Simulation summary

crystal  space group  case  method  result
O6 Te2 Th1  Pbcn  -  r2SCAN+rVV10  atomic volume 14.5 Å3/atom
Ag1 Bi2 S3 Se2 Sn1 Tl1  R3m  -  r2SCAN+rVV10  mass density 7.23 g cm⁻³; energy relative to competing phases 32 meV per atom
GaSe  Pnnm  -  r2SCAN meta-GGA  computed Kane energy EP of the lowest direct interband transition 1.60 eV
Br2 Cl1 I3 Nb1 Tl1  P1  -  G₀W₀@r2SCAN (with r2SCAN's spin-orbit coupling added)  computed direct QP gap (G₀W₀+SOC) 1.66 eV; computed difference between the direct and fundamental band gaps (G0W0+SOC) 0.02 eV
H2 O9 Se4  P1  -  r2SCAN+rVV10  atomic volume 13.8 Å3/atom
B4 F25 Mg2 Sb3  P3  -  r2SCAN+rVV10  bulk elastic modulus 30 GPa
Hg2W3MoSe8  P-3m1  temperature: 600, bands: hse06, carriers: electrons, doping: 19  AMSET without the carriers' screening of phonons (r2SCAN's bands fitted to HSE06's, with spin-orbit coupling)  AMSET-predicted Seebeck coefficient α at 600 K for 10¹⁹ cm⁻³ electron doping -483 uV/K
Rb2 Se3 Th1  C2/m  -  r2SCAN+rVV10  E_form -1.83 eV per atom
CaSnTe2  R-3m  -  r2SCAN meta-GGA  bulk elastic modulus 41 GPa
Ba1 F5 Pd1  C2/c  -  r2SCAN meta-GGA  largest atomic magnetic moment 0.45 μ_B; saturation magnetisation μ_0M_s 0.00 T; energy gain of the FM state over the most stable alternative spin configuration -68 meV per magnetic atom
cubic SrTcO3  -  double counting: following, kelvin: 600  r2SCAN+DMFT at 600 K, paramagnetic  largest persistent on-site moment along one axis in the paramagnetic DMFT solution 2.44 μ_B; largest instantaneous local magnetic moment along one axis from DMFT 2.70 μ_B
(130)-oriented O3 Sn1 Ti1 surface  I4/m  -  r2SCAN meta-GGA  surface formation energy 0.32 J m⁻²
B1 C3 N3 O5 Sr2  R3  -  HSE06 hybrid DFT  atomic volume 12.4 Å3/atom
B4 Ca1 Os4  P4_2/n  -  Meep, on r2SCAN  dense L/S contrast of the mask 95.6 %; mask ΔBF between two pitches 5.9 nm
P2 S1 V3  P6_3/mmc  -  r2SCAN meta-GGA  transport spin polarisation Pt (negative for minority spin) 0.00 %; minimum plasma energy ħω_p over all directions 2.58 eV; free-carrier plasma frequency along the direction where it is highest 2.59 eV; ρ0λ 24.3 10⁻¹⁶ Ω m²; product of bulk resistivity and mean free path along the most favourable axis 24.1 10⁻¹⁶ Ω m²; resistivity–mean free path product along the least favorable axis 24.7 10⁻¹⁶ Ω m²
ScNiAs  F-43m  -  r2SCAN meta-GGA  net spin moment 0.00 Bohr magnetons per atom